DFT results

- trisilylamine adsorbed on α-quartz SiO2(0001) with 9.7 geminal silanols per nm², coverage 0.70 × 10¹⁴ cm⁻², molecular state: rev-vdW-DF2//r²SCAN+rVV10 (remark: the same calculation in r2SCAN+rVV10 missed its lab check) adsorption energy (negative if bound) -0.41 eV
- reaction CrCl₄(g) + e⁻ → CrCl₃⁺(g) + Cl(g) + 2e⁻: B2GP-PLYP-D3(BJ)//ωB97X-D3(BJ) (remark: not checked against measurements; spin-contaminated) thermochemical threshold energy at 0 K 12.65 eV
- single Mg atom on suspended graphene with a hexavacancy (one C6 ring missing) whose 6 rim atoms are each saturated with one H: RPBE on r²SCAN+rVV10 geometries (remark: not checked against measurements) barrier to pass through the sheet from where it lands 2.30 eV
- InP (space group F4̄3m, No. 216), Tl solute atom at an In lattice site, coherent TB on (111),, rotation twin, q = 0: r²SCAN (VASP) (remark: not checked against measurements; no larger than its uncertainty) change in the fault energy per 1% of sites (of the In sites, estimated for a dilute random solution) 0.1 mJ/m²
- ligand-exchange reaction Si(CH₃)₃(N(CH₃)₂) + AlH₃ → SiH(CH₃)₂(N(CH₃)₂) + AlH₂(CH₃) in the gas phase: ωB97M-V//ωB97X-D3(BJ) (remark: not checked against measurements) reaction enthalpy at 298 K 3.5 kJ/mol, Gibbs energy of reaction at 100 °C and 1 bar -8.7 kJ/mol, Gibbs energy of reaction at 200 °C and 1 bar -11.6 kJ/mol, Gibbs energy of reaction at 300 °C and 1 bar -14.3 kJ/mol, Gibbs energy of reaction at 400 °C and 1 bar -17.0 kJ/mol
- aqueous [VO(OH)(H2O)4]²⁺, octahedral, singlet: B3LYP-D4/C-PCM with no outer waters highest harmonic wavenumber 3815 cm-1
- gas-phase unimolecular decomposition of the InBr₃(C₂H₄) cation to the InBr₃ cation and neutral C₂H₄: ωB97M-V//ωB97X-D3(BJ) (remark: not checked against measurements) dissociation energy at 0 K 1.15 eV
- SiBrN(CH₃)₂ adsorbed on the Si-terminated TiSi(210) surface (b < c < a): rev-vdW-DF2 Si-Br bond length within the adsorbate 2.48 Å
- bare NiAl(110), surface Al atom (bonded to 6 Ni and 3 Al, and to C of the adsorbate; 0.1 Å below the adsorbate-free surface's top heavy atom) beside reacted hexafluorobutadiene (split into 2 × F (on Al) and C4F4 (on Al and Ni)), coverage 1.08 per nm²: r²SCAN ΔSCF on r²SCAN+rVV10 geometries (remark: its lab check passed, but had no case like this; its calibration, in a metal, may not carry over; other products may be lower) core-level Al 2p3/2 binding energy (from the Fermi level, calibrated to one measured line) 72.68 eV
- wurtzite GaN, N on the Ga site (N_{Ga}), M_tot = 0 μ_B at q = +2, M_tot = 1 μ_B at q = +1, metastable state at q = +1: DD-r²SCAN mass-weighted displacement ΔQ between the charge states (+2/+1) 3.59 amu^½ Å, largest displacement of an atom between the charge states (+2/+1) 0.34 Å
- seventh transition state in the aqueous cleavage of the Si-N bond of Si(NH2)F2-NH2 (a cluster model of silicon nitride) by water (helped by H3PO4), 3 further explicit waters, etchant at 1 mol/L, associative path; at this point: Si-N breaks: ωB97M-V/SMD//B3LYP-D4 Si-N Wiberg bond order (bond to the leaving group) 0.08, intrinsic atomic orbital charge on the central Si 1.94 e, intrinsic atomic orbital charge on the leaving N -0.85 e
- aqueous cleavage of the Sn-O bond of Sn(OH)3-OZn(OH)(H2O)2 (a cluster model of an oxide of In, Ga, Zn or Sn, such as IGZO or ITO) by H2O2 (keeping its O-O bond), 3 additional explicit H₂O, etchant at 1 mol L⁻¹, path starting with binding of the new group at the metal center: ωB97M-V/SMD//B3LYP-D4 (remark: this method missed its lab check; includes the metal's uptake of water; the metal may hold too few waters; forms with a further bridge, which can be much lower, were left out) electronic energy of the reactant complex relative to the separated reactants -157.4 kJ/mol, electronic energy of the first transition state relative to the separated reactants (Sn-O forms and H transfer) -130.0 kJ/mol, electronic energy of the first intermediate relative to the separated reactants (with the bond whole and a new group other than water on the metal) -172.9 kJ/mol, electronic energy of the second transition state relative to the separated reactants (2 H transfers) -102.8 kJ/mol, electronic energy of the second intermediate relative to the separated reactants (with the bond whole and a new group other than water on the metal) -115.7 kJ/mol, electronic energy of the third transition state relative to the separated reactants (Sn-O breaks) -105.9 kJ/mol